Calculated properties

formula; space group; case; theory; remark; result
IrScSi3; I4mm; -; PET-OMat-S (machine-learned potential); -; bulk modulus B0 128 GPa
Pt2VS6; R-3; FM state; hybrid DFT (HSE06); doubtful: it includes the strain energy of another functional's geometry; formation energy -0.55 eV/atom
MoLi2NaO4; I-42m; -; PET-OMat-S (machine-learned potential); "doubtful: it relaxed to a cell whose proportions differ from the given one's by over 8%; without LO-TO splitting"; ω_max(Γ) 741 1/cm
AgW2Ta; Fm-3m; -; DFT (PBEsol); -; lowest zone-centre optic mode frequency (negative when imaginary) 93.80 1/cm
Co8Fe2Nb; C2/m; +3.6% shear deformation between [010] and [100]; hybrid DFT (HSE06); -; net magnetic moment μ 1.79 μ_B/atom
ScGaO3; R3m; -; SCAN; -; computed band gap 2.64 eV
In5Ga2BN8; P3m1; -; DFT (r2SCAN); -; volume 13.4 Å³/atom
Cu5Mo; P-62m; cell parameters taken from MoNi5; DFT (r2SCAN); -; density of states N(E) averaged over approximately EF ± 0.2 eV 0.406 states/eV per atom